First-principles data

Pt3STeSe4 (P1) by HSE06+D3(BJ) (remark: doubtful: it relaxed to a cell whose proportions differ from the given one's by over 8%) → ΔHf -0.5 eV/atom
Hg4As5P3 (P1) by r²SCAN → ΔHf 0.0 eV/atom
Hg3SeTe2 (Pmm2) by PET-MAD-S 1.6 (machine-learned potential) → ΔHf -0.2 eV/atom
hafnium zirconium gallium antimonide (HfZr3Ga4Sb4) (I4mm) by PET-OMAD-S (machine-learned potential) → ΔHf -0.5 eV/atom
KNa2AsS4 (I-42m) by optPBE-vdW → ΔHf -0.9 eV/atom
Cu2In2STe3 (C2) by MACE-MPA-0 (machine-learned potential) → ΔHf -0.3 eV/atom
Pd5ZnSe (P4/mmm) by r2SCAN+D3(BJ)-ATM → ΔHf -0.3 eV/atom
Al2NP (R3m) by rev-vdW-DF2 → ΔHf -0.8 eV/atom
calcium scandium boride (CaScB4) (P6/mmm) by GGA-PBEsol → ΔHf -0.5 eV/atom
Ag2ScAlO4 (P-3m1), 1 + 1 superlattice by BEEF-vdW → ΔHf -2.1 eV/atom
intermetallic Mn3Co4Zn (R-3m) by r²SCAN → ΔHf -0.1 eV/atom
strontium scandium hafnium oxide (SrSc2HfO6) (R3) by MACE-MPA-0 (machine-learned potential) → ΔHf -3.6 eV/atom
AlPSiS (P3m1) by rev-vdW-DF2 → ΔHf -0.6 eV/atom
AgCdVSO3 (P1) by GGA-PBEsol → ΔHf -1.3 eV/atom
Mg4AgPt3Sb4 (P-43m) by PET-OMAD-S (machine-learned potential) → ΔHf -0.6 eV/atom
cadmium zinc selenide (Cd3ZnSe4) (R3m) by GGA-PBEsol → ΔHf -0.6 eV/atom
sodium actinium lutetium sulfide (Na2AcLuS4) (P2/m) by r²SCAN → ΔHf -2.1 eV/atom
TaSi (Cmcm) by WC (remark: doubtful: it includes the strain energy of another functional's geometry) → ΔHf -0.4 eV/atom
BaSF (C2/m) by RPA@r2SCAN → ΔHf -3.0 eV/atom
intermetallic Zr2TiRh3 (P4/mmm) by r²SCAN → ΔHf -0.8 eV/atom
GeInSbSe (P3m1) by r2SCAN+rVV10 → ΔHf -0.3 eV/atom
potassium rubidium yttrium iodide (KRb2YI6) (R-3) by HSE → ΔHf -1.7 eV/atom
stannite Cu2ZnGeSe4 (I-42m) by GGA-PBEsol → ΔHf -0.3 eV/atom
ThOHI (R-3m) by r2SCAN+D3(BJ) → ΔHf -2.4 eV/atom